Simulation summary

- monoclinic Y₂TaNbSe₈ in No. 5: GGA-PBEsol formation enthalpy -1.11 eV/atom
- VCrC in P3m1: HSE06 B_0 276 GPa
- tetragonal rutile VO₂: LDA net magnetic moment μ 0.19 μB/atom
- tetragonal PdNiSi in No. 131: r²SCAN crystal density 7.728 g/cm³, average nearest-neighbour interatomic distance 2.382 Å, lattice constant a 3.803 Å, cell parameter along the c axis 5.741 Å, ⟨d⟩ from the Pd site to its 4 NNs 2.382 Å
- rhombohedral ordered Ge₀.₈Sn₀.₂Te in No. 166: PET-MAD-S 1.6 (machine-learned potential) (remark: without LO-TO splitting) highest Γ-point phonon frequency 165 cm⁻¹
- monoclinic BiGaO₃ in No. 8, +1% biaxial strain in the (001) plane: MACE-MPA-0 (machine-learned potential) atomic volume 14.0 Å3/atom
- orthorhombic AgCoIn₂Bi₂ in No. 22: HSE06 (remark: doubtful: it relaxed to a cell whose proportions differ from the given one's by over 8%) net magnetic moment μ 0.32 μB/atom
- Hg4CdSe2Te3 in Imm2, +1% biaxial strain in the (010) plane: GGA-PBEsol wavenumber of the lowest-lying optical phonon at the Brillouin zone centre (negative if imaginary) 17.99 cm⁻¹
- CaZrCo2 in P4/mmm: r²SCAN formation enthalpy 0.01 eV/atom
- L10 NiFe: LDA (remark: without LO-TO splitting) highest Γ-point phonon frequency 311 cm⁻¹
- orthorhombic TiAuZnAl in No. 47: PET-OMAD-S (machine-learned potential) (remark: without LO-TO splitting) highest Γ-point phonon frequency 330 cm⁻¹
- trigonal Al₃P₂As in No. 156, at 1 GPa: GGA-PBEsol atomic volume 21.0 Å3/atom
- orthorhombic SnHfSi₂O₈ in No. 35: GGA-PBEsol electron effective mass m* 0.36 m₀
- trigonal CaSn₂ in No. 164: HSE06 formation enthalpy -0.43 eV/atom
- Mg2ZrN2 in P-3m1, -1% uniaxial strain along [0001]: r²SCAN (remark: without LO-TO splitting) highest Γ-point phonon frequency 493 cm⁻¹
- hexagonal Mg₂LaHgP₃ in No. 194, +2.4% uniaxial strain along [11-20], other dimensions held: LDA computed energy band gap 0.00 eV
- monoclinic La₂HfZrO₇ in No. 8: LDA (remark: doubtful: it includes the strain energy of another functional's geometry) alloy formation enthalpy from the C2/m parent compounds La₂Zr₂O₇ and La₂Hf₂O₇ -0.057 meV/atom
- tetragonal WNi₃Ga₂ in No. 123: HSE06 B_0 205 GPa
- tetragonal Y₂CoPtB in No. 123: HSE06 wavenumber of the lowest-lying optical phonon at the Brillouin zone centre (negative if imaginary) -56.57 cm⁻¹
- tetragonal LaPdGe₂Si in No. 107: r²SCAN e-ph resistivity at room temperature (I ∥ ab) 13.52 μΩ·cm, ρ_ph(300 K) along c 42.95 μΩ·cm, EPC constant λ 0.358, mean free path of electrons at room temperature 10.92 nm
- TaWMo2S8 in P3m1: r²SCAN+D3(BJ) (remark: without LO-TO splitting) highest Γ-point phonon frequency 465 cm⁻¹
- monoclinic Ag₂Al in No. 15: HISS computed energy band gap 0.00 eV
- monoclinic Ta₂GeP in No. 7: OFR2 (remark: doubtful: the cell and its end members may not have kept one structure) alloy formation enthalpy from the I41md parent compounds TaGe and TaP 15.05 meV/atom
- trigonal BaYZn₂Ge₂ in No. 164: GGA-PBEsol (remark: without LO-TO splitting) highest Γ-point phonon frequency 243 cm⁻¹